Computed values

Calculations on electrons in Ag2BeGeO4 (I-4) with r²SCAN + spin-orbit coupling (remark: The undoped crystal's own electrons and holes change the coefficient by 10 μV/K or more up to 10¹⁸ per cm³ at 900 K, and the second set's often at heavier doping and lower temperature too. Those values hang on the gap, and on giving electrons and holes the same relaxation time. r2SCAN usually makes a gap too narrow. HSE06 gives these bands a gap of 2.16 eV) yield a Seebeck coefficient at 900 K (doping 1e+18 per cm³) of -461 μV/K, a Seebeck coefficient at 900 K (doping 1e+19 per cm³) of -302 μV/K and a Seebeck coefficient at 900 K (doping 1e+20 per cm³) of -129 μV/K.